Computed values

DFT (PBEsol) run on Pb5S3Se2 (C2/m) finished: formation energy = -0.55 eV per atom
r2SCAN+D3(BJ)-ATM run on lithium tantalum niobium oxide Li2TaNbO6 (P4mm), molybdenum substitutional on niobium, sublattice concentration 1/4 finished: net spin moment of the cell = 1 μB, largest spin moment on one atom = 0.451 μB
r2SCAN meta-GGA run on titanium selenide Ti3Se4 (P6_3/m), zirconium substitutional on titanium, sublattice concentration 1/12 finished: substitution energy = -0.31 eV
HSE06 hybrid DFT run on strontium ruthenium germanide SrRuGe3 (I4mm), (100) facet, 8.9-Å-thick slab finished: calculated band gap = 0.00 eV
PET-MAD-S 1.6 (machine-learned potential) run on At3La, selenium substitutional on astatine (2-fold site) in a sheet, sublattice concentration 1/24 finished: substitution energy = 1.30 eV
MACE-MPA-0 (machine-learned potential) run on titanium tin bismuth nitride Ti4SnBiN2 (P-6m2), (11-20) facet, 6.4-Å-thick slab finished: surface energy = 1.27 J/m²
r2SCAN meta-GGA run on magnesium cadmium selenide MgCdSe2 (R-3m), (11-20) facet, 5.9-Å-thick slab finished: mean distance to the nearest neighbour = 2.702 Å, distance between the film's outermost nuclei = 3.962 Å, shortest distance between two atoms = 2.574 Å
mTASK run on barium aluminum tin hydride BaAlSnH (P3m1), (11-20) facet, 11.4-Å-thick slab finished: electron affinity = 2.30 eV
DFT (PBEsol) run on BaRhTeO6 (P312), (11-20) surface, 7.8 Å film finished: work function = 5.28 eV
r2SCAN+rVV10 run on manganese cobalt silicide MnCo2Si (P4/mmm), neutral cobalt monovacancy, 32-site supercell finished: density of states within about 0.4 eV of the Fermi level = 0.386 states/eV per atom, net spin moment of the cell = 37.05 μB, largest spin moment on one atom = 3.223 μB
AM05 run on Al3As4Ga4P3 (R3m) (remark: doubtful: it includes the strain energy of another functional's geometry) finished: formation energy = -0.39 eV per atom
r2SCAN meta-GGA run on Hg8S6SeTe (Pm) finished: calculated band gap = 0.00 eV
DFT (PBEsol) run on Ir-Pt-Sn compound IrPt2Sn4 (R-3m) (remark: without LO-TO splitting) finished: highest zone-center phonon = 182 cm⁻¹
HSEsol run on Ti-V-Mo compound TiV6Mo5 (Cmmm) finished: density of states within about 0.4 eV of the Fermi level = 0.860 states/eV per atom
r2SCAN meta-GGA run on YRuZn2 (I4/mmm), (100) surface, 6.0 Å film finished: surface energy = 1.60 J/m²
optB88-vdW run on Al5AsN2Sb2 (Imm2) finished: density of states within about 0.4 eV of the Fermi level = 0.212 states/eV per atom